First-principles data

Q: What does r²SCAN give for an N vacancy in a stack of amorphous HfO2 between TaN(001) electrodes with 4.8 more O per nm² (4.4 Å inside the electrode from interface 1, at a site bonded to 6 Ta, 8.0×10¹³ per cm²) (remark: one site in one model; not checked against measurements)?
A: The E$_{form}$ (E$_F$ = electrode Fermi level, μ referenced to molecular N$_2$) is 0.76 eV.

Task: estimate the ωB97X-D3(BJ) result for the gas-phase reaction Rh(CH$_2$CHCH$_2$)(CO)$_2$ + HI → RhI(CO)$_2$ + CH$_3$CHCH$_2$.
Answer: length of the first reactant's rhodium–carbon bond undergoing reaction 2.17 Å, Rh-C Mayer BO (reacting bond, reactant 1) 1.51, q$_{Hirshfeld}$(Rh) in the first reactant 0.16 e, H–I interatomic distance for the bond undergoing reaction in the second reactant 1.61 Å and Mayer bond order of the second reactant's reacting hydrogen–iodine bond 0.99

Q: What does r²SCAN+rVV10 give for Te adsorbed on free-standing single-layer 2H-MoS$_2$ (remark: such values missed their lab check)?
A: The (+/0) donor level above the valence band is -0.18 eV, the (+/0) donor level below the conduction band is 1.95 eV, the charge-state transition energy E(+1/0) on the absolute vacuum scale is -6.34 eV, the (0/−) acceptor level above the valence band is 2.23 eV, the (0/−) acceptor level below the conduction band is -0.46 eV and the charge-state transition energy E(0/-1) on the absolute vacuum scale is -3.93 eV.

Task: estimate the RPBE//rev-vdW-DF2 result for SiH$_2$F adsorbed at the Ni-terminated (100) face of δ-Ni$_2$Si, with axes b < a < c (remark: the same calculation in rev-vdW-DF2 missed its lab check).
Answer: E$_{form}$ (ref. HF(g), SiH$_4$(g), H$_2$(g)) -2.29 eV

Q: What does r²SCAN ΔSCF give for the O atom (of those within 4 Å) whose 1s level changes most at an O vacancy holding one H (charge -1; with two electrons trapped on metals) in amorphous In-Zn oxide (In:Zn = 1:2) (remark: not checked against measurements; a learned potential made the glass; without the cell's charged background, about 0.2 eV higher per unit of positive charge; most sites may ionize in a larger cell; most sites are probably less stable than at charge +1)?
A: The avg. ΔBE(O 1s) (4 sites, vs. mean O BE of the defect-free film) is -0.07 eV, the ΔBE(O 1s) relative to the O mean in the defect-free film (min of 4 sites) is -0.98 eV and the O 1s binding energy minus its mean over O atoms in the defect-free film, highest of 4 sites is 0.36 eV.

Q: What does HSE06-D3(BJ)//r²SCAN+rVV10 give for the reaction SiH4(g) → SiH3* + H* (dissociative adsorption) at two neighbouring top atoms (bare C and bare C) on 4H-SiC (000-1) surface with the remaining sites H-covered (0.98 nm² cell) (remark: r2SCAN+rVV10 missed its lab check on barriers; a spin crossing wasn't calculated; its electronic state is in doubt)?
A: The activation energy with respect to the adsorbed reactant is 0.26 eV, the TS energy vs. separated reactants is -0.12 eV, the ΔE‡_rev is 4.58 eV and the overall kinetic barrier (largest cumulative energy climb between any state and a later one) is 0.26 eV.

Task: estimate the HSE06 on r²SCAN geometries result for an O atom (neighbours Ga at 1.87 Å (which has 3 O), Ga at 1.91 Å (4 O), In at 2.21 Å (5 O); 1.79 Å from the defect) at an O vacancy holding one H (charge 0; as H on metal; the missing O was bonded to 3 In and 1 Ga; nearest metals Ga at 1.7 Å, In at 2.0 Å, In at 2.3 Å, In at 2.5 Å and Ga at 3.4 Å) in amorphous InGaZnO4 (remark: not checked against measurements; a learned potential made the glass; this form is never the stable one in HSE06).
Answer: ¹⁷O Fermi contact term -75.8 MHz, ¹⁷O hyperfine coupling A$_{xx}$ (smallest-magnitude principal value) -66.9 MHz, principal ¹⁷O hyperfine coupling constant of intermediate magnitude -67.2 MHz and ¹⁷O hyperfine coupling A$_{zz}$ (largest-magnitude principal value) -93.4 MHz

Task: estimate the transition-state theory on ωB97M-V//r²SCAN+rVV10 result for the etch step (*O)2SiF2 + HF(g) → (*O)SiF3 + *OH (HF breaking the Si-O back bond) on OH-covered SiO$_2$ (0001) surface (α-quartz model) with 9.7 silanediol-type hydroxyls per nm², counted as OH (1.44 nm² cell) (remark: r2SCAN+rVV10 missed its lab check on barriers; a higher saddle may lie on the way).
Answer: log10(rate/s⁻¹) per free site, from the gas at 1 Torr and 250 °C -6.7, log10(rate/s⁻¹) per free site, from the gas at 1 Torr and 600 °C -3.1, log10 of the surface reaction rate constant in s⁻¹ at 25 °C, from the adsorbed state -13.5, log10 of the surface reaction rate constant in s⁻¹ at 250 °C, from the adsorbed state -2.5 and log10 of the surface reaction rate constant in s⁻¹ at 600 °C, from the adsorbed state 3.3